DFT results

rev-vdW-DF2 gives GaGe2InTe5 [P3m1] a crystal density of 6.324 g/cm^3, a ⟨d_NN⟩ of 2.889 angstrom, a length of lattice vector a of 4.201 angstrom, a c of 16.63 angstrom and a ⟨d_NN⟩ (Ga site, 6-fold coordination) of 2.951 angstrom.